Calculated properties

Within r2SCAN+rVV10, Cs2HgPtBr6 (space group I4/mmm) is found to have an elongation of the Wulff shape of 1, an ECS flatness of 1.11, a dominant facet family's share of the equilibrium crystal shape (ECS) area of 54 %, an average surface energy of the equilibrium crystal shape of 0.23 J/m2, a formation energy of a 5-nanometer particle of -1.056 eV atom⁻¹ and a sphericity Ψ of the equilibrium particle shape of 0.93.

The (011) surface of Hf2MoO6 (space group P21/c) was studied in r2SCAN+rVV10, where its work function Φ equals 4.8 eV.